Simulation summary

According to r2SCAN, Ag at the coincidence interface of Cu(111) with O-terminated α-quartz SiO2(0001) (most stable site, one solute atom per 0.66 nm², matched at 4:1 surface cells, rotated by 0°, SiO2 strained by 2.8% and 2.8%) (remark: an idealized interface, with no sites tried inside the SiO2) has a smallest Ag-O spacing around the Ag solute of 2.34 angstrom, a smallest Ag-Cu spacing around the Ag solute of 2.57 angstrom, a Bader charge of the Ag solute of 0.10 e and a site volume of the Ag solute from Voronoi tessellation of 13.7 Å^3.